Calculations on a surface Al atom (bonded to 3 O, and to Cl of the adsorbate; 0.1 Å below the adsorbate-free surface's top heavy atom) beside reacted HCl (split into Cl (on Al) and H (on O)) on bare amorphous Al2O3 (coverage 0.90 per nm²) with r2SCAN ΔSCF on r2SCAN+rVV10 geometries (remark: its lab check passed, but had no case like this; one small patch, and a learned potential made the glass; other products may be lower) yield a XPS chemical shift of Al 2p3/2 from the substrate component of -0.08 eV, a ΔBE_initial(Al 2p3/2) vs. substrate peak of -0.35 eV and an Al 2p3/2 final-state shift vs. the substrate line of 0.27 eV.